B2 Co3 Y1 (space group P6/mmm) by BLYP → longitudinal wave velocity v<sub>l</sub> 6.86 km s⁻¹, speed of sound (shear) 3.90 km s⁻¹, Debye temperature 575 K; vs observed: Debye temperature = 573 K (calorimetric, specific heat)